DFT results

orthorhombic La3BC3 (space group Cmcm, No. 63) by r2SCAN -> stiffness matrix element C44 41.4 GPa, stiffness matrix element C55 24.4 GPa, stiffness matrix element C66 36.2 GPa
monoclinic SrPu4O12 (space group C2/m, No. 12) by r2SCAN+U -> formation energy per atom -2.80 eV/atom
trigonal CsV2SbO8 (space group P-3, No. 147) by r2SCAN shifted to the HSE06 gap -> refractive index extrapolated to infinite wavelength 1.84, ε_∞ 3.37, refractive index at 589 nm 1.88, birefringence Δn at long wavelengths 0.086, Δn at 589 nm 0.092, Abbe number 27
rhombohedral K4SnBr6 (space group R-3c, No. 167) by HSE06 -> calculated energy band gap 4.07 eV